DFT results

| Formula | Symmetry | Case | Method | Result |
|---|---|---|---|---|
| Tl2BaI4 | #65 | - | HSE | theoretical band gap 3.04 eV |
| NaLiCr2S4 | Imma | transition: Curie | r²SCAN fit to orders | Curie-Weiss temperature by the fit to orders 210 K; magnon bandwidth by the fit to orders 59 meV; spin-wave stiffness by the fit to orders 36 meV Å² |
| neptunium tetrafluoride (NpF4) | #97 | - | r²SCAN | volume 13.8 Å³ per atom |
| Ti2Cu | I4/mmm | - | GGA-PBE | magnetic moment 0.00 μB per atom |